First-principles data

1. LuAl3C3 (P63/mmc), (10-11) surface: r²SCAN (remark: may be polar) γ_surf 2.22 J/m2
2. ScPtP (P-6m2), (10-11) surface: r²SCAN γ_surf 1.18 J/m2
3. UCrC2 (Pnma), (103) surface: r²SCAN γ_surf 1.99 J/m2
4. RuZn16Sn15As24N8 (P1), (100) surface: r²SCAN γ_surf 0.73 J/m2
5. AgGa15Ge4Sb8Te4 (Cm), (10-1) surface: r²SCAN+rVV10 γ_surf 0.69 J/m2
6. ThNi2Ge2 (I4/mmm), (103) surface, without spin polarization: r²SCAN γ_surf 1.19 J/m2
7. BeIn2SiN4 (I-4), (110) surface: r²SCAN γ_surf 2.42 J/m2
8. Ag16BiIn15Se16S16 (C2), (201) surface: r²SCAN γ_surf 0.38 J/m2
9. BaRu2Ga2B (P4/mmm), (001) surface: r²SCAN γ_surf 0.94 J/m2
10. ThNi2 (P6/mmm), (11-22) surface, no spin: PBEsol γ_surf 1.50 J/m2
11. Pb7In16TiO40 (Fmm2), (011) surface: r²SCAN γ_surf 0.97 J/m2
12. Pd2Si (P-62m), (20-21) surface: PBEsol γ_surf 1.69 J/m2
13. InV2O5 (Cmcm), (023) surface: r²SCAN γ_surf 0.84 J/m2
14. Zn16Se15I (Cm), (001) surface: r²SCAN γ_surf 0.26 J/m2
15. Ti2GeSi3 (Pmmn), (113) surface: r²SCAN γ_surf 1.51 J/m2
16. Mn5Fe (P-3m1), (01-12) surface: r²SCAN γ_surf 2.00 J/m2
17. C40 TaGe2, (11-20) surface: r²SCAN γ_surf 1.54 J/m2
18. ordered MgTe0.25Se0.75 (R-3m), (01-15) surface: r²SCAN γ_surf 0.38 J/m2
19. Mn2Pd5Au5 (C2/m), (10-1) surface: r²SCAN+rVV10 γ_surf 1.79 J/m2
20. Cu5Ag3 (P4/mmm), (001) surface: RPBE γ_surf 0.63 J/m2
21. ordered Mg0.8Hg0.2 (I4/m), (110) surface: r²SCAN γ_surf 0.74 J/m2
22. Hf4AlC2 (Cmcm), (011) surface: PBEsol γ_surf 2.32 J/m2
23. BaCaGdBiO6 (P-1), (1-11) surface: r²SCAN γ_surf 1.02 J/m2
24. Pb3Si (P-4m2), (112) surface: r²SCAN+rVV10 (remark: perhaps lowered by a distortion) γ_surf 0.43 J/m2